Simulation summary

formula; space group; case; functional; remark; result
Al8LaMg3; P3; neutral vacant aluminum site (site 1 of 4), 36 atoms per supercell; DFT-r2SCAN; -; density of states within about 0.4 eV of the Fermi energy 0.421 states/eV per atom
GeScSe; P4/nmm; yttrium-for-scandium substitution, 25% Y-doped; DFT (LDA); -; density of states within about 0.4 eV of the Fermi energy 0.408 states/eV per atom
L12 Pt3In; Pm-3m; Sb substituting for In, 1 in 8; OFR2; -; density of states within about 0.4 eV of the Fermi energy 0.640 states/eV per atom
Ag2GaMg6; P-3m1; neutral vacant magnesium site (next to 3 Ag, 1 Ga and 10 Mg), 36 atoms per supercell; DFT-r2SCAN; -; density of states within about 0.4 eV of the Fermi energy 0.289 states/eV per atom
Au5Cu; P-62m; neutral oxygen in an interstitial position, 36 atoms per supercell; DFT-PBEsol; doubtful; density of states within about 0.4 eV of the Fermi energy 0.343 states/eV per atom
As3S2SbSc6; P-1; yttrium-for-scandium substitution (next to 3 As, 2 S and 1 Sb), 1/18 substitution; HISS; -; density of states within about 0.4 eV of the Fermi energy 0.252 states/eV per atom
Mn5Si3-type Nb5Si3; -; -; DFT-HSE06; doubtful: the average over energy may be far from the value at the Fermi level itself, and can even change the other way; density of states within about 0.4 eV of the Fermi energy 0.509 states/eV per atom
ordered In0.75Ga0.25P0.5Sb0.5; Pm; neutral vacant indium site (site 1 of 3), 32 atoms per supercell; mBEEF; -; density of states within about 0.4 eV of the Fermi energy 0.155 states/eV per atom
Ca2Cu2Y; P4/mbm; neutral oxygen in an interstitial position, 30 atoms per supercell; DFT-PBEsol; -; density of states within about 0.4 eV of the Fermi energy 0.722 states/eV per atom
Ir5Ru7; P3m1; -; DFT-HSE06; -; density of states within about 0.4 eV of the Fermi energy 0.653 states/eV per atom
F6WZn; R-3; -; GAM; -; density of states within about 0.4 eV of the Fermi energy 1.037 states/eV per atom
CHf4N5Ti2; P3m1; neutral vacant carbon site, 48 atoms per supercell; DFT-PBEsol; -; density of states within about 0.4 eV of the Fermi energy 0.328 states/eV per atom
paramelaconite (Cu4O3); -; germanium-for-oxygen substitution (site 2 of 2), 8.33% Ge-doped; DFT-HSE06; -; "density of states within about 0.4 eV of the Fermi energy 0.002 states/eV per atom; net spin magnetization integrated over the cell 6 Bohr magnetons; maximum local spin moment 0.727 Bohr magnetons"
Ba2Au3Si; Pmm2; -; DFT-HSE06; -; density of states within about 0.4 eV of the Fermi energy 0.450 states/eV per atom
ScNi2Al; Fm-3m; -; DFT (LDA); -; density of states within about 0.4 eV of the Fermi energy 0.639 states/eV per atom
Hf2Se3; Cc; sulfur-for-selenium substitution (site 3 of 6), 1/24 substitution; optB88-vdW; -; density of states within about 0.4 eV of the Fermi energy 0.442 states/eV per atom
Mg14InSn; P4/mmm; -; TM; -; density of states within about 0.4 eV of the Fermi energy 0.415 states/eV per atom
In3Sb3Sc10; P-62m; manganese-for-scandium substitution (next to 3 In, 3 Sb and 2 Sc), 1/20 substitution; DFT (LDA); -; "density of states within about 0.4 eV of the Fermi energy 0.898 states/eV per atom; near-EF spin polarization -0.91 %; net spin magnetization integrated over the cell 2.719 Bohr magnetons; maximum local spin moment 3.194 Bohr magnetons"
MgIrPtZn; F-43m; -; HSEsol; -; density of states within about 0.4 eV of the Fermi energy 0.232 states/eV per atom
AuPd8Sr3; C2/m; neutral strontium-on-palladium antisite (7-fold site), 36 atoms per supercell; GAM; -; density of states within about 0.4 eV of the Fermi energy 0.464 states/eV per atom
Fe3Ge; Pm-3m; scandium-for-iron substitution, 1/24 substitution; DFT-r2SCAN; -; "density of states within about 0.4 eV of the Fermi energy 0.510 states/eV per atom; near-EF spin polarization -7.55 %; net spin magnetization integrated over the cell 58.94 Bohr magnetons; maximum local spin moment 2.798 Bohr magnetons"
Ta2S; P4/nmm; -; r2SCAN+D3(BJ); -; density of states within about 0.4 eV of the Fermi energy 0.458 states/eV per atom
1T-NbTe2; -; bismuth-for-tellurium substitution, 5.56% Bi-doped; HSE06+D3(BJ); doubtful: the cells may differ in a second way, such as a distortion that only some of them made, so their differences needn't come from the stated change; density of states within about 0.4 eV of the Fermi energy 0.329 states/eV per atom
Ta2NbWCo8; P3m1; neutral Ta vacancy (next to 12 Co, 3 Ta and 1 W), 36-atom cell; DFT-HSE06; -; "density of states within about 0.4 eV of the Fermi energy 0.519 states/eV per atom; near-EF spin polarization -7.51 %; net spin magnetization integrated over the cell 50.91 Bohr magnetons; maximum local spin moment 2.182 Bohr magnetons"
Al3AsN2; I-4m2; selenium-for-arsenic substitution, -0.75% biaxial strain in the (001) plane (indexed on the ordered cell), 11.1% Se doping; DFT-PBEsol; -; density of states within about 0.4 eV of the Fermi energy 0.137 states/eV per atom
Ti6CoGa2; P-62m; neutral Ti vacancy (13-fold site), 27-atom cell; HSEsol; -; density of states within about 0.4 eV of the Fermi energy 0.657 states/eV per atom
TaMoRuCo4Rh; Amm2; -; DFT-r2SCAN; -; "density of states within about 0.4 eV of the Fermi energy 0.797 states/eV per atom; mixing energy relative to TaMoRuCo5 and TaMoRuRh5 in the Amm2 structure 1.610 meV per atom"
Zr3CN2; P-6m2; neutral C vacancy, 36-atom cell; DFT-r2SCAN; -; density of states within about 0.4 eV of the Fermi energy 0.279 states/eV per atom
Ba3Bi4Li4; C2/m; neutral interstitial barium, 33 atoms per supercell; r2SCAN+SOC; -; density of states within about 0.4 eV of the Fermi energy 0.114 states/eV per atom
A15 SnTa3; -; lutetium-for-tin substitution, 1/8 substitution; BEEF-vdW; -; density of states within about 0.4 eV of the Fermi energy 0.962 states/eV per atom
C3Hf4N3Zr2; Pmm2; neutral vacant hafnium site (site 3 of 4), 24 atoms per supercell; DFT-PBEsol; -; density of states within about 0.4 eV of the Fermi energy 0.199 states/eV per atom
NaBaNb2O6; P4/mmm; -; DFT-PBEsol; -; "density of states within about 0.4 eV of the Fermi energy 0.176 states/eV per atom; Hill shear modulus 105.2 GPa; VRH-averaged elastic modulus E 266.3 GPa; single-crystal elastic constant C11 324.5 GPa; single-crystal elastic constant C12 154.8 GPa; single-crystal elastic constant C13 90.57 GPa"